Computed values

According to GGA-PBEsol, Zr$_{2}$PtSi$_{2}$ (Immm) (remark: without LO-TO splitting) has a top optical phonon of 462 cm⁻¹.
According to EAM (force field), MgAu4CuAl2 (R-3m) (remark: without LO-TO splitting) has a top optical phonon of 280 cm⁻¹.
According to SevenNet-l3i5 (machine-learned potential), Y$_{2}$CuAl$_{3}$ (P6$_{3}$/mmc) (remark: without LO-TO splitting) has a top optical phonon of 306 cm⁻¹.
According to PET-OMat-S (machine-learned potential), ordered Sn$_{0.25}$Ge$_{0.75}$S$_{0.5}$Se$_{0.5}$ (R3m) (remark: without LO-TO splitting) has a top optical phonon of 260 cm⁻¹.